* rock-salt PbSe (space group Fm-3m), Mo on Pb's site: r²SCAN+rVV10 (remark: the spin is unsure) unpaired electrons (charge +2) 2, unpaired electrons (charge +1) 3, local moment on the Mo atom (charge +2, in its PAW sphere) 2.08 μB, local moment on the Mo atom (charge +1, in its PAW sphere) 2.55 μB
* rhombohedral aluminum fluoride, point defect Ca_Al: r2SCAN meta-GGA unpaired electrons (charge 0) 1, unpaired electrons (charge -1) 0.0
* rhombohedral LaAlO3 (space group R-3c), interstitial Zn: r2SCAN meta-GGA (remark: the spin is unsure; a lower state may be missing) unpaired electrons (charge +2) 0.0, unpaired electrons (charge +1) 1, unpaired electrons (charge -1) 1, local moment on the Zn atom (charge +1, in its PAW sphere) 0.20 μB, local moment on the Zn atom (charge -1, in its PAW sphere) 0.11 μB
* orthorhombic strontium bismuth tantalate (space group Cmc2_1), point defect Co_i: r2SCAN meta-GGA (remark: a lower state may be missing) unpaired electrons (charge +5) 4, unpaired electrons (charge +4) 3, unpaired electrons (charge +3) 2, unpaired electrons (charge +1) 0.0, unpaired electrons (charge -1) 0.0, local moment on the Co atom (charge +5, in its PAW sphere) 2.26 μB
* orthorhombic silicon carbodiimide nitride (space group Aea2), point defect W_C: r2SCAN meta-GGA (remark: the spin is unsure) unpaired electrons (charge +2) 0.0, unpaired electrons (charge +1) 1, unpaired electrons (charge 0) 0.0, unpaired electrons (charge -1) 1, unpaired electrons (charge -2) 0.0, unpaired electrons (charge -3) 1
* InAl3P4 (space group P-43m), Sr on Al's site, an ordered alloy: r2SCAN meta-GGA unpaired electrons (charge 0) 1, unpaired electrons (charge -1) 0.0, local moment on the Sr atom (charge 0, in its PAW sphere) 0.04 μB
* GaAl7N8 (space group Cm), Mn on Ga's site, an ordered alloy: r2SCAN meta-GGA unpaired electrons (charge +2) 2, unpaired electrons (charge +1) 3, unpaired electrons (charge 0) 4, unpaired electrons (charge -1) 5, local moment on the Mn atom (charge +2, in its PAW sphere) 1.97 μB, local moment on the Mn atom (charge +1, in its PAW sphere) 2.82 μB
* cubic ordered Ga0.875Al0.125As (space group F-43m), point defect Ir_Al, an ordered alloy: r2SCAN meta-GGA (remark: the spin is unsure) unpaired electrons (charge +2) 0.0, unpaired electrons (charge -2) 2, local moment on the Ir atom (charge -2, in its PAW sphere) 0.86 μB
* triclinic ordered GeSe0.25S0.75 (space group P-1), point defect N_Se, an ordered alloy: r²SCAN+rVV10 unpaired electrons (charge 0) 1, unpaired electrons (charge -1) 0.0
* anosovite-type tantalum(V) nitride, point defect Fe_i: r2SCAN meta-GGA (remark: a lower state may be missing) unpaired electrons (charge +4) 4, unpaired electrons (charge +3) 5, unpaired electrons (charge +2) 4, unpaired electrons (charge +1) 3, unpaired electrons (charge 0) 2, local moment on the Fe atom (charge +4, in its PAW sphere) 3.05 μB
* alpha-Ga2O3 (space group R-3c), Ce on Ga's site: r2SCAN meta-GGA unpaired electrons (charge +1) 0.0, unpaired electrons (charge 0) 1
* cubic ordered ZnSe0.25S0.75 (space group P-43m), point defect Ru_i, an ordered alloy: r2SCAN meta-GGA (remark: the spin is unsure; a lower state may be missing) unpaired electrons (charge +2) 0.0, unpaired electrons (charge +1) 1, unpaired electrons (charge 0) 2, unpaired electrons (charge -1) 1, local moment on the Ru atom (charge +1, in its PAW sphere) 0.84 μB, local moment on the Ru atom (charge 0, in its PAW sphere) 1.69 μB
* rhombohedral antimony telluride, point defect Re_Sb: r²SCAN+rVV10 (remark: the spin is unsure; a lower state may be missing) unpaired electrons (charge +1) 3, local moment on the Re atom (charge +1, in its PAW sphere) 1.90 μB